Computed values

[r2SCANh] triclinic FeVMoO7 (space group P-1): theoretical least direct gap = 3.30 eV, density = 3.68 g/cm³, energy above competing phases = -1 meV/atom
[hybrid DFT (HSE06)] monoclinic Ba2NdV3O11 (space group P21/c) (remark: 4f levels left out): theoretical least direct gap = 5.23 eV